First-principles data

Sc3GaAlN5 in R3m, -3% uniaxial strain along [0001] | PBEsol | calculated VBM–CBM gap: 2.55 eV
HgMg3S6Zn2 in P3m1 | HSE06 | calculated VBM–CBM gap: 2.24 eV
Al2Ga3N4P in Cm, under biaxial strain of -1% in the (010) plane | HSE06 | calculated VBM–CBM gap: 1.49 eV
AsC2SeV4 in P-6m2 | PBEsol+SOC | calculated VBM–CBM gap: 0.00 eV
CdI2-type S2Si in P-3m1, +3% biaxial strain in (0001), no Poisson relaxation | HSE06+D3 | calculated VBM–CBM gap: 2.25 eV
C2MoTa in P3m1 | PBEsol | calculated VBM–CBM gap: 0.00 eV
Al3GdSn in I4mm | r2SCAN | calculated VBM–CBM gap: 0.00 eV
CaGaPdSr in Amm2 | LDA | calculated VBM–CBM gap: 0.00 eV
Sc6Ni2RuIr3 in C2/m | r2SCAN+rVV10 | calculated VBM–CBM gap: 0.00 eV
AsSbOS2 in P4/nmm | r2SCAN+D3(BJ) | calculated VBM–CBM gap: 0.00 eV
Ag3K2RbSb2 in R-3m | HSE06 | calculated VBM–CBM gap: 1.72 eV
Ba2HfZrO6 in Fm-3m | HSE06 | calculated VBM–CBM gap: 4.92 eV
KIF2 in P63/mmc, +3% biaxial strain in the (10-10) plane | WC | calculated VBM–CBM gap: 1.34 eV
Cu4MgY in F-43m | HSE12s | calculated VBM–CBM gap: 0.00 eV
PbSn4 in I4/m | PBEsol+D3(BJ) | calculated VBM–CBM gap: 0.00 eV
As7Ga8P in R3m | HSE06 | calculated VBM–CBM gap: 1.50 eV